methyl-functionalized amorphous SiO2 (model of SiOCH) with 2.8 Si-CH3/nm² and 1.4 OH/nm², bis(cyclopentadienyl)dimethylhafnium adsorbed, cell footprint 1.45 nm² / rev-vdW-DF2//r2SCAN+rVV10 (remark: not checked against measurements; one patch of a glass that a learned potential made; the slab may have a lower form) / adsorption energy for molecular (undissociated) adsorption, negative if favourable -0.67 eV
bare W(110) slab, tetrakis(dimethylamido)hafnium adsorbed on a full inhibitor layer of trimethoxy(propyl)silane (bound by Si(nPr)(OMe)3 → SiC5H13O2* + CH2O* + ½ H2; 2.0 per nm²), less one molecule per cell,, cell footprint 1.48 nm² / r2SCAN+rVV10 (remark: not checked against measurements; the reference layer relaxed to a lower form) / adsorption energy for molecular (undissociated) adsorption, negative if favourable -1.97 eV
a-Si3N4 surface bearing 4.3 NH2 groups and 4.3 NH groups per nm², (1,3-cyclohexadiene)(p-cymene)ruthenium adsorbed on a full inhibitor layer of acetic acid (bound by AcOH + NH2* → C2H3O2* + NH3; 4.3 per nm²), less one molecule per cell,, cell footprint 1.16 nm² / ωB97M-V//r2SCAN+rVV10 (remark: not checked against measurements; one patch of a glass that a learned potential made; the slab has a lower form) / adsorption energy for molecular (undissociated) adsorption, negative if favourable -1.27 eV
bare Ru(0001) slab, bis(ethylcyclopentadienyl)ruthenium adsorbed on a full inhibitor layer of benzotriazole (bound by benzotriazole → C6H5N3*; 1.9 per nm²), cell footprint 1.57 nm² / rev-vdW-DF2//r2SCAN+rVV10 (remark: not checked against measurements) / adsorption energy for molecular (undissociated) adsorption, negative if favourable -0.95 eV
a-Al2O3 with an OH site density of 7.2 sites/nm², aniline adsorbed, cell footprint 1.11 nm² / rev-vdW-DF2//r2SCAN+rVV10 (remark: not checked against measurements; one patch of a glass that a learned potential made; the slab has a lower form) / adsorption energy for molecular (undissociated) adsorption, negative if favourable -1.32 eV
a-HfO2 with an OH site density of 6.7 sites/nm², H2O adsorbed on a full inhibitor layer of (dimethylamino)trimethylsilane (bound by SiMe3(NMe2) + H* → SiC3H9* + C2H7N; 2.5 per nm²), cell footprint 1.19 nm² / HSE06-D3(BJ)//r2SCAN+rVV10 (remark: r2SCAN+rVV10 missed its lab check on layers' densities and losses; one patch of a glass that a learned potential made) / adsorption energy for molecular (undissociated) adsorption, negative if favourable -0.88 eV